DFT results

Task: estimate the HSE06 result for HfZrW2C2N2 (space group C2/m) (on the lattice of HfZrTi2C2N2).
Answer: density of states N(E) averaged over approximately EF ± 0.4 eV 0.313 states/eV per atom

Task: estimate the r2SCAN result for In3AsSb2 (space group P-3m1) (-0.8% uniaxial strain along [0001]).
Answer: density of states N(E) averaged over approximately EF ± 0.4 eV 0.500 states/eV per atom, energy relative to the unstrained structure 0.321 meV per atom and uniaxial stress (tension positive) -0.417 GPa

Q: What does PBEsol give for VKO2 (space group C2/m)?
A: The density of states N(E) averaged over approximately EF ± 0.4 eV is 0.637 states/eV per atom and the maximum atom-resolved spin moment is 1.570 μ_B.

Q: What does rVV10 give for HfTa4SSe9 (space group R3m)?
A: The density of states N(E) averaged over approximately EF ± 0.4 eV is 0.607 states/eV per atom.

Q: What does r2SCAN give for ZnTi2O4 (space group Cmcm) (on the lattice of ZnAl2O4)?
A: The density of states N(E) averaged over approximately EF ± 0.4 eV is 0.329 states/eV per atom.

Task: estimate the r2SCAN result for Sn5Ge6C (space group P3m1).
Answer: density of states N(E) averaged over approximately EF ± 0.4 eV 0.154 states/eV per atom

Q: What does r2SCAN give for ZnPt2Mn (space group R-3m)?
A: The density of states N(E) averaged over approximately EF ± 0.4 eV is 0.404 states/eV per atom and the maximum atom-resolved spin moment is 4.062 μ_B.

Q: What does r2SCAN give for Mg5Ni6Al (space group Immm)?
A: The density of states N(E) averaged over approximately EF ± 0.4 eV is 0.502 states/eV per atom.